Calculated properties

We ran r2SCAN+rVV10 on CdZn2Sn3N6 (space group No. 5) and found that its volume is 14.1 Å³/atom.

When a neutral As-site vacancy (V_As) in pyrite-type platinum diarsenide is calculated with r2SCAN+rVV10, the E_f(VX) for the most electronegative element X is 3.68 eV and the vacancy-induced change in total magnetic moment is 0.00 μB.

We ran DFT-r2SCAN on the (01-12) face of Sc3WRe5 (space group No. 166) and found that its γ_surf is 2.84 J m-2.

When InSnI4 (space group No. 6) is calculated with DFT-r2SCAN, the theoretical density is 4.24 g cm⁻³ and the cohesive energy per atom is 2.32 eV/atom.